Simulation summary

formula & symmetry & method & formation energy per atom [eV per atom] \\
\hline
K$_2$HoBiS$_4$ & P2/m & r2SCAN+rVV10 & -1.58 \\
Y2RuCuC & P4/mmm, #123 & r²SCAN & -0.35 \\